Within DFT-HSE06, SnGe3Se8 (C2) is found to have a calculated widest gap near the Fermi level of 2.539 eV and a calculated gap between filled and empty levels of 2.539 eV.
The (001) face of K3WS4 (I-43m) (11.4 Å thin film) was studied in DFT-r2SCAN, where its mean distance to the nearest neighbour equals 2.568 Å, its distance between the film's outermost nuclei equals 10.10 Å and its shortest distance between two atoms equals 2.223 Å.
Within LDA (VWN), the (100) surface of LaBi3 (I4/mmm) (7.1 Å film) (remark: doubtful: it includes the strain energy of another functional's geometry) is found to have a surface energy of 0.80 J/m2.
Within DFT (LDA), the (11-20) face of B4P2AsSb (R3m) (8.4 Å thin film) is found to have an electron affinity of 4.97 eV.
YNb2Ru3 (P4/mmm) was studied in PET-OMAD-S (machine-learned potential), where its shear modulus (Hill average) equals 65.47 GPa, its Young's modulus (Hill average) equals 173.2 GPa, its elastic constant C11 equals 304.0 GPa, its elastic constant C12 equals 111.0 GPa, its elastic constant C13 equals 104.5 GPa and its elastic constant C33 equals 232.5 GPa.
Within DFT-HSE06, Co2Ni3 (C2/m) (remark: doubtful: the cell isn't fully relaxed) is found to have a formation energy of -0.11 eV/atom.
Within MACE-MPA-0 (machine-learned potential), Sc5Pd4Al (P4/mmm) (remark: without LO-TO splitting) is found to have a highest zone-center phonon frequency of 248 cm-1.
The (100) face of K2NiF4-type Ca2SiO4 (I4/mmm) (7.1 Å thin film) was studied in PET-OMat-S (machine-learned potential), where its surface energy equals 1.05 J/m2.
Within DFT (LDA), a neutral Cl vacancy in Cs2NbClI5 (I4mm) (36-atom cell) is found to have a density of states within about 0.4 eV of the Fermi level of 0.830 states/eV per atom.
A neutral Hf vacancy in CaHfO3 (Imma) (30-atom cell, from the pure elements) was studied in vdW-DF (remark: doubtful: it includes the strain energy of another functional's geometry), where its formation energy equals 16.77 eV.
Within HSEsol, a neutral silicon vacancy (6-fold site) in Nb10Si7 (P-31m) (34-site supercell) (remark: doubtful: the average over energy may be far from the value at the Fermi level itself, and can even change the other way) is found to have a density of states within about 0.4 eV of the Fermi level of 0.450 states/eV per atom.
MgZr6Sn (P-6m2) was studied in DFT-PBEsol, where its density of states within about 0.4 eV of the Fermi level equals 0.901 states/eV per atom, its shear modulus (Hill average) equals 44.82 GPa, its Young's modulus (Hill average) equals 116.8 GPa, its elastic constant C11 equals 158.8 GPa, its elastic constant C12 equals 73.93 GPa and its elastic constant C13 equals 59.79 GPa.
GaTaO4 (Pbcn) was studied in mBEEF (remark: doubtful: it includes the strain energy of another functional's geometry), where its formation energy equals -2.61 eV/atom.
Zinc on the platinum site (site 2 of 3) in tetragonal Pt3Al (P4/mbm) (1 out of 24) was studied in OFR2, where its density of states within about 0.4 eV of the Fermi level equals 0.458 states/eV per atom.
Within AK13, Mg3Zn2SSe4 (C2) is found to have a mean electron effective mass of 0.36 m_e.
The (110) face of Y5RhPd4 (P4/mmm) (9.8 Å thin film) was studied in DFT-HSE06, where its work function equals 3.25 eV.
Within DFT-HSE06, lead on the indium site in InGa5P3As3 (P3m1) (1 out of 4) (remark: doubtful) is found to have a net spin moment of the cell of 0.000 μB and a largest spin moment on one atom of 0.000 μB.
Within N12, the (11-20) face of BiSF (P63mc) (6.0 Å thin film) is found to have an electron affinity of 3.18 eV.
Neutral selenium on the lead site (site 2 of 2) in Pb6SSe3Te2 (C2/m) (36-site supercell) was studied in DFT-HSE06, where its calculated widest gap near the Fermi level equals 0.992 eV and its calculated gap between filled and empty levels equals 0.992 eV.
Within DFT-PBEsol, the (101) face of AuCuIn4 (P4/mmm) (7.4 Å thin film) is found to have a calculated band gap of 0.00 eV.
Within r2SCAN+SOC, Nb substituting for Ta (next to 5 As, 3 P and 3 Ta) in Ta3MoAs4P4 (Cm) (1 in 9) is found to have a density of states within about 0.4 eV of the Fermi level of 0.280 states/eV per atom.
Within r2SCAN+SOC, La5As4Sb (Immm) is found to have a density of states within about 0.4 eV of the Fermi level of 0.107 states/eV per atom.
Within DFT-PBEsol, the (100) face of Nb5Fe (Cmmm) (6.8 Å thin film) is found to have a mean distance to the nearest neighbour of 2.680 Å, a distance between the film's outermost nuclei of 4.665 Å and a shortest distance between two atoms of 2.515 Å.
Sc2RuPd (P4/mmm) was studied in TM (remark: doubtful), where its density of states within about 0.4 eV of the Fermi level equals 0.335 states/eV per atom.